First-principles data

| crystal | space group | system | theory | remark | result |
|---|---|---|---|---|---|
| NiAl | Pm-3m | freestanding 0.61-nm-thick (110)-oriented thin film, 3 layers of atoms, upper face decorated with ordered chlorine adatoms (8.6 nm⁻²), J ∥ [001], T = 300 K | RPBE on rescaled r2SCAN geometries | not checked against measurements; the adsorbed atoms are so close that they probably repel and overlap | ballistic conductance per width G/W at -0.2 eV relative to the Fermi level 6.55 G₀/nm; ballistic conductance per width G/W at -0.1 eV relative to the Fermi level 6.06 G₀/nm; ballistic conductance per width G/W at +0.1 eV relative to the Fermi level 6.54 G₀/nm; ballistic conductance per width G/W at +0.2 eV relative to the Fermi level 6.73 G₀/nm |
| intrinsic fault in the (111) stacking of a random fcc Al0.917Ga0.083 alloy | - | no segregation | r2SCAN meta-GGA | this method missed its lab check | stacking-fault energy γSF 149 mJ/m² |
| MoP2 | Cmc21 | r2SCAN structure, axes a < c < b | PBEsol + Boltzmann transport with a constant relaxation time | the same calculation in r2SCAN missed its lab check on Hall coefficients for a constant mean free path; a component's sign depends on the scattering that is assumed; so anisotropic that a polycrystal's value can lie far from the mean | 295 K ordinary Hall coeff. (low field, B along a, − for electrons, + for holes) -27.1 ×10⁻¹⁰ m³/C; ordinary RH at 295 K (H ∥ b, low-field limit, negative if electron-like) -6.07 ×10⁻¹⁰ m³/C; ordinary part of the weak-field Hall coefficient at 295 K for H//c (RH < 0 if electron-like) -26.0 ×10⁻¹⁰ m³/C; low-field ordinary Hall constant at 295 K, averaged over field directions (positive if hole-like) -19.7 ×10⁻¹⁰ m³/C |
| amorphous SiO2 with a methylated surface, used as a model of SiOCH, having 2.8 Si-CH3 and 1.4 OH per square nanometer | - | reaction O-H* + AlHMe2 → O-AlHMe* + CH4 (AlHMe2 = hydridodimethylaluminium), in-plane cell area 1.45 nm² | rev-vdW-DF2//r2SCAN+rVV10 | r2SCAN+rVV10 missed its lab check on barriers; one patch of a glass that a learned potential made; the slab may have a lower form | barrier height measured from the adsorbed state 0.51 eV; ΔETS (vs. separated reactants) -0.49 eV |
| gaseous ZrCp(NH2)3 | - | - | PBE0-D3(BJ) | - | μ 0.09 D; HOMO energy, E_HOMO -6.57 eV; calculated HOMO–LUMO gap 6.25 eV; zero-point energy (ZPE) 415.8 kJ/mol; standard absolute molar entropy, 298 K 445 J/(mol K); ω of the strongest IR band (harmonic) 613 cm^-1 |
| non-crystalline In–Ga–Zn oxide with [In]:[Ga]:[Zn] = 3:1:2 | - | O atom (bonded to 2 In and 1 Zn at 1.90 to 2.08 Å), non-defective cell, melt-quench realization 7 | r2SCAN meta-GGA | such values missed their lab check; a learned potential made the glass | NQCC C_Q for ¹⁷O 4.39 MHz; EFG asymmetry parameter η 0.61 |
| an isolated pair of neutral N and Tc atoms | - | lowest electronic state found, head-on collision, by centre-of-mass energy | scalar-relativistic LDA | not checked against measurements | classical turning point at 1 eV 1.214 Å; classical turning point at 3 eV 1.184 Å; classical turning point at 10 eV 1.108 Å; classical turning point at 30 eV 0.983 Å; classical turning point at 100 eV 0.804 Å; classical turning point at 300 eV 0.624 Å |
| fluorine substituting for oxygen in amorphous indium gallium zinc oxide (In:Ga:Zn = 1:3:2) | - | on the oxygen site formerly bound to gallium at 1.84 and 2.01 Å and to zinc at 1.98 and 2.16 Å | r2SCAN meta-GGA | a learned potential made the glass; not checked against measurements; one site in one model | (−/+) transition level below the conduction band -0.75 eV |